Calculated properties

r2SCAN+rVV10 predicts that Be-doped anatase TiO2 (1 Be substituting for Ti and 1 interstitial Be per 8 formula units) (lowest-energy configuration found, zero stress, space group P1, axes of the ideal anatase cell with a ≤ b) (remark: not checked against measurements; includes local shifts around the defects) has a mean polar displacement of Ti along a of 0.016 Å, a mean polar displacement of Ti along b of 0.020 Å and a mean polar displacement of Ti along c of 0.030 Å.